With PET-MAD-S 1.6 (machine-learned potential), we obtain for body-centered cubic gold an elastic modulus C11 of 107.0 GPa, an elastic modulus C12 of 124.8 GPa and an elastic modulus C44 of 51.37 GPa. Calculations on tetragonal Al2BiLaO6 (#121) (-1% uniaxial strain parallel to [001]) with r2SCAN yield a mean atomic volume of 11 Å3/atom. With MACE-MPA-0 (machine-learned potential), we obtain for tetragonal GePd2Si2 (#139) (remark: doubtful: it relaxed to a cell whose proportions differ from the given one's by over 8%) a formation energy of -0.2 eV atom⁻¹. With PBE, we obtain for tetragonal O9SnSr3Ti2 (#123) (+3% (001) biaxial strain) an E_strain of 21.07 meV per atom and an average in-plane normal stress (+ tensile, − compressive) of 8.525 GPa. Calculations on monoclinic CHfN8Si4 (#6) with r2SCAN+rVV10 (remark: doubtful) yield an electron effective mass m* of 0.65 m_e. Calculations on monoclinic GeO8Si3 (#10) (+1% (010) biaxial strain) with PBEsol yield a hole eff. mass (directional harmonic avg.) of 1.276 m_e, an E_strain of 2.335 meV per atom and an average in-plane normal stress (+ tensile, − compressive) of 4.456 GPa. Calculations on monoclinic Al5GaP3Sb3 (#8) (+2% uniaxial strain parallel to [010]) with LDA yield a maximum first-shell P–neighbour separation r_max of 2.475 Å and a mean strain normal to the load axis of -0.506 %. Calculations on HfGeSi2O8 (I-4m2) with MACE-MPA-0 (machine-learned potential) (remark: without LO-TO splitting) yield an ω_max(Γ) of 1053 1/cm. With PBE, we obtain for tetragonal HfO2 (hafnium oxide) (#137) (external pressure of 15 GPa) a unit-cell edge length a of 3.524 Å, a lattice parameter c of 5.053 Å, a ρ of 11.14 g/cm^3, an average nearest-neighbor distance ⟨d_NN⟩ of 2.059 Å, a shortest O nearest-neighbour distance of 2.059 Å and a maximum first-shell O–neighbour separation r_max of 2.059 Å. In experiments on HfO2 (phase not stated) at ambient pressure, the density is 10.2 g/cm³. With PBEsol, we obtain for cubic BiNa3Se4 (#217) a ρ of 4.803 g/cm^3, an average nearest-neighbor distance ⟨d_NN⟩ of 2.780 Å, a unit-cell edge length a of 7.432 Å and an average of the 4 shortest interatomic distances from the Bi site of 2.607 Å. With HSE06@PBE, we obtain for trigonal Hg3O6S (#152) (-1.2% (0001) biaxial strain) a theoretical minimum direct energy gap of 2.361 eV. Calculations on monoclinic Ge3N8Si3 (#6) with PBE yield an electron effective mass m* of 0.41 m_e. Calculations on monoclinic CdSTe2Zn2 (#8) with MACE-MPA-0 (machine-learned potential) yield a B_0 of 45 GPa. With PBEsol, we obtain for hexagonal AlO6ScY2 (#187) (at the lattice parameters of La2ScAlO6) a theoretical bandgap of 3.1 eV. With PBE, we obtain for orthorhombic Al2LuO6Sc (#51) (external pressure of 6 GPa) a mean atomic volume of 10 Å3/atom. Calculations on zinc-blende GeSn with PBEsol yield a B_0 of 53 GPa.